Computed values

NiZnAl4 [I422], Mn substituting for Ni, 1 in 4 by LDA (remark: doubtful: it includes the strain energy of another functional's geometry) → energy of substitution 1.0 eV
cubic SrCaCd2 [Fm-3m] by r²SCAN → atomic volume 30 Å³ per atom